## C [Fd-3m], complex formed by a substitutional magnesium dopant and a substitutional silicon dopant, q = +1, S = 1/2, approximate Cs symmetry
HSE06 hybrid DFT results
remark: probably depends on the cell's size
total carbon spin population: 0.98 electrons
total magnesium spin population: 0.02 electrons
total silicon spin population: 0.00 electrons

## amorphous In-Ga-Zn oxide (In:Ga:Zn = 2:1:2), O atom (of those within 4 Å) whose 1s level changes most at an O vacancy (charge 0)
LAK ΔSCF on r2SCAN geometries results
remark: not checked against measurements; a learned potential made the glass; some sites may ionize in a larger cell; some sites include a lasting rearrangement of the glass
mean O 1s binding-energy shift of the 3 sites coordinated by 1 In and 2 Ga, referenced to the mean for O in the defect-free film: 0.05 eV

## InP [F-43m], Cd_In at the In core of the 90° Shockley partial dislocation, Burgers vector 1/6⟨112⟩, line along ⟨110⟩, glide plane (111), core structure: glide set, with the double-period reconstruction, one defect per 16.7 Å of line
HSE06 on r2SCAN geometries results
remark: the same calculation in r2SCAN missed its lab check in Si; includes the potential of a charged line, which depends on the cell
Eb to the dislocation, attraction positive, EF − E_VBM = 64% of Eg, q = +1 at the core and -1 in the bulk: 0.69 eV
defect–dislocation binding energy for q = -1, positive for attraction: 0.01 eV

## 4H-SiC, complex formed by a boron substitutional on carbon and a gallium substitutional on silicon, 4H polytype, charge -1, spin 1/2, on the hexagonal site of Si and the quasi-cubic site of C, about Cs symmetry, nucleus: Si with 3 C at 1.89 to 1.90 Å and 1 B at 1.91 Å, 1.91 Å from the atom with the most spin, mean of 2 alike
HSE06 hybrid DFT results
remark: the isotropic part lacks core polarization
²⁹Si A-tensor principal component of least magnitude: 13.2 MHz
intermediate-magnitude principal value of the ²⁹Si hyperfine tensor: 19.2 MHz
²⁹Si A-tensor eigenvalue of greatest magnitude: 21.0 MHz

## ordered Mg0.125Zn0.875Se [F-43m], molybdenum substitutional on zinc, atomically ordered alloy, substitution at the 4b Wyckoff site, 4 neighbouring Se atoms, average site–Se distance 2.47 Å
HSE06 hybrid DFT results
zero-phonon line (ZPL) for hole capture at q = 0: 1.49 eV
Franck–Condon shift for hole capture at charge 0: 0.32 eV
average phonon energy ⟨ħω⟩ for hole trapping at a defect of charge 0: 23 meV
Huang–Rhys factor S (lower bound, hole capture, q = 0): 14.3
classical hole capture barrier (q = 0): 1.05 eV
PL peak position for radiative hole capture by the 0 charge state: 1.17 eV

## amorphous phase of In-Ga-Zn-O with 1:2:1 cation stoichiometry, O atom (bonded to 2 In and 2 Ga at 1.89 to 2.34 Å), quenched sample no. 6, free of defects
HSE06 on r2SCAN geometries results
remark: such values missed their lab check; a learned potential made the glass
C_Q (e²qQ/h) of ¹⁷O: -2.81 MHz

## the reaction Ta((CH3)3CN)(N(CH3)2)2(NH2)* → Ta((CH3)3CN)(HN(CH3)2)(N(CH3)2)(NH)* on N-terminated ε-TaN(10-11)
harmonic transition-state theory on RPBE//rev-vdW-DF2 results
remark: the barrier may be far too high, as the path may not begin at the reactant's lowest pose
log10 of the forward rate constant in s⁻¹ at 200 °C: -0.9
log10 of the forward rate constant in s⁻¹ at 300 °C: 1.5
log10 of the forward rate constant in s⁻¹ at 400 °C: 3.3

## AlI3 on Al/Rh-terminated RhAl(110) with 5.9 preadsorbed Cl atoms/nm², 1.01 nm² surface supercell
rev-vdW-DF2 results
remark: this method missed its lab check on clean surfaces; an adsorbate has partly split; a ligand has nearly left the adsorbed molecule; an adsorbed state may be short-lived; it may split as it lands
adsorption energy relative to that on the clean surface (positive = destabilized): 1.05 eV

## a free-standing (110) film of 6 cation layers cut from rutile (P42/mnm) TiO2, 2×1 cell, bare, doped with 1 La for Ti and 1 F for O per 38 Å² cell, dopants in the outermost cation layer
r2SCAN on r2SCAN+rVV10 geometries results
remark: not checked against measurements
solution energy (taking up hexagonal La2O3 and HF and giving off rutile TiO2 and H2O): -0.587 eV per La
ΔE_vac(doped) − ΔE_vac(undoped) with ΔE_vac taken as dopant-side face minus far face: -2.64 eV

## non-crystalline In-Zn oxide of metal composition In:Zn = 5:1, O atom (bonded to 3 In and 1 Zn; 3.85 Å from the defect) at interstitial H (charge -1; as H on metal; nearest metals In at 1.8 Å, In at 2.3 Å, In at 2.5 Å, In at 3.1 Å and In at 3.1 Å)
r2SCAN meta-GGA results
remark: such values missed their lab check; a learned potential made the glass; usually not the lowest form at this charge; includes a lasting rearrangement of the glass
C_Q (e²qQ/h) of ¹⁷O: -2.38 MHz
asymmetry parameter η of the electric field gradient tensor: 0.86

## Si [P63/mmc], hexagonal-diamond structure, in tension along [2-1-10], other stresses relaxed
r2SCAN meta-GGA results
stiffness of the softest long-wavelength acoustic mode at a tensile strain of 20%: 17.5 GPa

## F-decorated V_As near the interface between Al2O3 and cation-terminated In0.5Ga0.5As(001), 7.9 Å into In0.5Ga0.5As from interface 1 (cation-terminated top (001) face of In0.5Ga0.5As, in contact with Al2O3)
TASK results
remark: one site in one model; shallow levels aren't counted
preferred charge state in the p-type limit (Fermi level at the In0.5Ga0.5As VBM): 2 e
most stable defect charge when the Fermi energy is at the bottom of the In0.5Ga0.5As conduction band: 0.00 e

## clean Pt(111), surface Pt atom (bonded to 9 Pt, and to N and Ti of the adsorbate; 0.2 Å above the adsorbate-free surface's top heavy atom; one of 2 alike) beside the adsorbed product of the step Ti(NMe2)4 → Ti(NMe2)3* + NMe2*, adsorbed at an areal density of 0.94/nm²
PBEsol ΔSCF on r2SCAN+rVV10 geometries results
remark: its lab check passed, but had no case like this; the program warned about the relaxation's electronic state; the product may have lower forms
EB(Pt 4f7/2) (EF = 0, calibrated to one experimental line): 71.36 eV
Pt 4f7/2 CLS relative to the substrate component: 0.30 eV

## α-cristobalite SiO2 (101) with a trimethylsiloxy grafting density of 2.4 nm⁻² and a surface OH density of 2.4 nm⁻², O atom (in CH2O; bonded to C, and to Si of the surface; accepting an H bond from O) of reacted HCHO (turned into C2H5O (with CH3 from the slab, on Si)), adsorbed at an areal density of 0.61/nm²
r2SCAN+rVV10 results
remark: one of several forms of this termination; other products may be lower
O–C bond length: 1.43 Å
O–Si bond length to the surface: 1.66 Å
length of the hydrogen bond accepted from oxygen, measured between H and the acceptor: 1.70 Å
height z (z = 0 at the top heavy atom of the adsorbate-free surface): -1.9 Å

## NH3* + F* -> NH2* + HF* on Si/Ti-terminated C54 TiSi2 (131) (lattice parameters a < b < c)
rev-vdW-DF2 results
remark: not checked against measurements
energy of reaction with all species adsorbed separately: 1.53 eV

## the gas-phase protolysis Ir(acac)(cod) + (CH3)3CNH2 → Ir((CH3)3CNH)(cod) + Hacac, Hacac: acetylacetone (enol), acac: acetylacetonate, cod: 1,5-cyclooctadiene
ωB97X-D3(BJ) results
Ir-N distance (new bond, first product): 1.95 Å
MBO of the newly formed Ir–N bond in product 1: 0.85
Hirshfeld charge q(Ir) in the first product: 0.21 e
d(H–O) of the new bond in the second product: 1.01 Å
H–O Mayer bond order in the second product (new bond): 0.86

## non-crystalline In-Zn oxide of metal composition In:Zn = 1:5, O atom (bonded to 4 Zn; 3.21 Å from the defect) at an O vacancy (charge 0; the missing O was bonded to 1 In and 3 Zn; nearest metals Zn at 1.7 Å, In at 1.8 Å, Zn at 2.1 Å, Zn at 2.2 Å and Zn at 3.2 Å)
LAK on r2SCAN geometries results
remark: such values missed their lab check; a learned potential made the glass; includes a lasting rearrangement of the glass
C_Q (e²qQ/h) of ¹⁷O: 1.38 MHz

## Fe substitutional at the Hf site of freestanding single-layer 1T-HfSe2
dielectric-dependent range-separated hybrid r2SCAN results
remark: a shallow level, mostly set by the cell's size; depends on the cell's size; such values missed their lab check
acceptor ionization energy (0/-): 0.55 eV
acceptor level (0/-) below Ec: 1.50 eV
ε(0/-1) − E_vac: -5.94 eV

## ZnTe (F-43m) with Li on 1.56% of the Zn sites (2.8×10²⁰ cm⁻³), periodic array of neutral dopants, at the undoped r2SCAN+rVV10 lattice, no spin-orbit coupling
r2SCAN meta-GGA results
remark: not checked against measurements
carrier group velocity at the Fermi surface divided by that of the pristine host band, corrected for the array's zone folding: 0.97
spectral weight of the band crossing EF after unfolding: 96 %
contribution of lithium orbitals to the band on the Fermi surface (FS): 0.3 %
site-projected band weight at the Fermi surface (replaced atom, before doping): 0.3 %

## amorphous In-Zn oxide (In:Zn = 1:2), Zn atom (bonded to 4 O; 3.10 Å from the defect) at an O vacancy (charge +2; the missing O was bonded to 2 In and 2 Zn; nearest metals Zn at 2.2 Å, In at 2.5 Å, In at 2.6 Å, Zn at 2.7 Å and Zn at 3.1 Å)
LAK on r2SCAN geometries results
remark: such values missed their lab check; a learned potential made the glass; the sign means little, as η is near 1
⁶⁷Zn quadrupole coupling constant (C_Q): 17.1 MHz

## Ru(CH3C(CH2)CH3)Cl(CO)3(ad) → RuCl(CO)3(ad) + CH3C(CH2)CH3(ad) on RuAl(110) (Al/Ru termination)
RPBE//rev-vdW-DF2 results
remark: this method puts whole depositions too far uphill; a ligand is bound by another atom than usual
energy of reaction with all species adsorbed separately: -0.06 eV

## LiF [Fm-3m], decohesion between adjacent (211) planes, interlayer spacing 0.81 Å at the cut, mixed Li/F termination on both faces
r2SCAN meta-GGA results
rigid-body separation energy E_sep at a crack opening of 0.15 Å: 0.081 J m⁻²
rigid-body separation energy E_sep at a crack opening of 0.3 Å: 0.284 J m⁻²
rigid-body separation energy E_sep at a crack opening of 0.45 Å: 0.558 J m⁻²
rigid-body separation energy E_sep at a crack opening of 0.6 Å: 0.867 J m⁻²
rigid-body separation energy E_sep at a crack opening of 0.68 Å: 1.038 J m⁻²
rigid-body separation energy E_sep at a crack opening of 0.8 Å: 1.296 J m⁻²

## amorphous phase of In-Ga-Zn-O with 3:1:2 cation stoichiometry, Zn atom (bonded to 4 O; 3.56 Å from the defect) at an O vacancy (charge 0; the missing O was bonded to 1 In and 2 Zn; nearest metals Zn at 1.7 Å, Zn at 1.8 Å, In at 1.8 Å, In at 3.2 Å and Ga at 3.5 Å)
r2SCAN meta-GGA results
remark: such values missed their lab check; a learned potential made the glass
⁶⁷Zn quadrupole coupling constant (C_Q): -31.1 MHz
asymmetry parameter η of the electric field gradient tensor: 0.61

## oxygen-transfer redox reaction IrCl3(g) + N2O(g) → IrOCl3(g) + N2(g)
r2SCAN-D4//ωB97X-D3(BJ) results
remark: the same calculation in ωB97M-V missed its lab check on transition metals' reaction enthalpies; strong spin-orbit coupling is left out
ΔH_rxn at 298 K: -182.8 kJ mol⁻¹

## corundum (Al2O3), rhenium substitutional on aluminum, M_tot = 1 μ_B at q = -1, M_tot = 0 μ_B at q = -2
HSE06 hybrid DFT results
remark: such values missed their lab check
structural relaxation energy of the q = -1 state from the atomic positions of the q = -2 state: 1.20 eV
Huang–Rhys factor in charge state -1, starting from the geometry of charge state -2: 19
effective phonon energy ħΩ in charge state -1, along the -1/-2 configuration coordinate: 52 meV
structural relaxation energy of the q = -2 state from the atomic positions of the q = -1 state: 1.18 eV
Huang–Rhys factor in charge state -2, starting from the geometry of charge state -1: 19
effective phonon energy ħΩ in charge state -2, along the -1/-2 configuration coordinate: 51 meV

## gaseous MoHI5
ωB97X-D3(BJ) results
dipole moment μ: 1.92 D

## bare monoclinic ZrO2(001), ordered monolayer of the carboxylic acid C7H6O2 (R-COOH → RCOO* + H*, R = phenyl, H* on a surface anion)
optB88-vdW on rev-vdW-DF2 geometries results
remark: this kind of calculation missed its lab check; at one density or more, includes a rearrangement of the surface
more stable of the coverages 2.48 and 3.73 by energy per molecule: 2.48 molecules/nm²

## initially clean Ge(100)-p(2×2) with buckled dimers after adsorption of 6.3 S atoms per nm², removal of one surface atom as GeS(g), surface unit cell of 1.28 nm²
rev-vdW-DF2//r2SCAN+rVV10 results
remark: not checked against measurements; a rebuilt layer, which a real surface needn't reach; an upper bound
removal energy at the easiest site found, with any ligands taken from the surface: 1.90 eV

## adsorbate-free (111) surface of CoSi2 with Si/Co/Si as its top three atomic layers, Ti atom (bonded to 4 O, and to Co of the surface) of intact adsorbed Ti(OMe)4, adsorbed at an areal density of 0.91/nm²
r2SCAN+rVV10 results
distance from Ti to its nearest bonded O neighbour: 1.83 Å
largest bond length d(Ti–O): 1.96 Å
Ti–Co bond length to the surface: 2.48 Å
height z (z = 0 at the top heavy atom of the adsorbate-free surface): 1.8 Å

## amorphous In-Ga oxide (In:Ga = 1:1), Ga atom (bonded to 5 O; 3.22 Å from the defect) at an O vacancy (charge +2; the missing O was bonded to 2 In and 1 Ga; nearest metals In at 2.1 Å, In at 2.7 Å, Ga at 3.0 Å, Ga at 3.0 Å and Ga at 3.2 Å)
LAK on r2SCAN geometries results
remark: such values missed their lab check; a learned potential made the glass; includes a lasting rearrangement of the glass
⁷¹Ga quadrupolar coupling constant C_Q: -13.1 MHz

## reaction SiH3N(CH3)2* → SiH2N(CH3)2* + H* on Si-terminated IrSi(011) (axes b < a < c) precovered with 3.8 N(CH3)2 per nm², 1.57 nm² surface supercell
harmonic transition-state theory on rev-vdW-DF2 results
remark: this method missed its lab check on clean surfaces' barriers; the layer rearranges into a higher form than its reference, and a lower one may exist; any barrier to entering the layer is left out; may be too fast, as any rise to the separated fragments isn't counted
base-10 logarithm of the reaction probability per incident gas molecule at 300 °C, if not blocked by the layer: -4.8

## gaseous BCl2(NiPr2), name: dichloro(diisopropylamino)borane
binary-encounter-Bethe (BEB) theory on G0W0 levels//ωB97X-D3(BJ) results
remark: not checked against measurements
Maxwellian electron-impact ionization rate coefficient at Te = 2 eV: 4.8e-16 m³/s
Maxwellian electron-impact ionization rate coefficient at Te = 3 eV: 4.6e-15 m³/s
Maxwellian electron-impact ionization rate coefficient at Te = 5 eV: 3.3e-14 m³/s
Maxwellian electron-impact ionization rate coefficient at Te = 10 eV: 1.9e-13 m³/s